| compound | space group | functional | remark | E_f [eV/atom] | lab value |
|---|---|---|---|---|---|
| AuGaOS | P3m1 | SevenNet-l3i5 (machine-learned potential) | - | -0.4 | - |
| WMoC | R3m | r2SCAN meta-GGA | - | 0.0 | - |
| N3NbTaTi | C2/m | SCAN | doubtful: it includes the strain energy of another functional's geometry | -1.3 | - |
| HfNb3O8 | Immm | r2SCAN meta-GGA | - | -3.0 | - |
| TaVO5 | I4mm | DFT (PBE) | doubtful: it includes the strain energy of another functional's geometry | -2.5 | - |
| Al2MgO4 | Pnma | MACE-MPA-0 (machine-learned potential) | - | -3.0 | Al2MgO4 (spinel, Fd-3m): formation enthalpy -2300.3 kJ/mol (298 K) |
| Ge6SSe5 | P2/m | DFT (PBE) | - | -0.2 | - |
| O8SiTiZr2 | P-4m2 | r2SCAN meta-GGA | doubtful: it includes the strain energy of another functional's geometry | -3.1 | - |